Calculated properties

When Ti3SiO8 (P3m1) is calculated with rigid-ion Morse (force field) (remark: doubtful: the cell and its end members may not have kept one structure), the energy relative to the composition-weighted average of SiO2 and TiO2 in their P63/mmc forms is 21.09 meV per atom.